Calculated properties

Crystal  Symmetry  Case  Functional  Calculated E_gap [eV]
hexagonal Hf₃Co₂Cu₃  P6̄2m  -  r2SCAN+rVV10  0.00
AgLiWO4  I-4  -  TASK  4.16
Sr2LuInTe4  P2/m  at 3 GPa  HSE12s  0.00
triclinic C₅H₉NO₆S  P1̄  -  DD-r2SCANH  6.79